diamond cubic Si (space group Fd-3m), Zn on Si's site next to interstitial Co, charge -1, spin 1, about C3v symmetry, nucleus: Si with 4 Si at 2.34 to 2.37 Å, 4.44 Å from the atom with the most spin, mean of 6 alike
functional: HSE06
remark: the isotropic part lacks core polarization
²⁹Si A-tensor principal component of least magnitude: -4.64 MHz
²⁹Si A-tensor principal component of second-largest magnitude: -4.94 MHz
²⁹Si HF tensor principal value A_ii (largest in magnitude): -6.01 MHz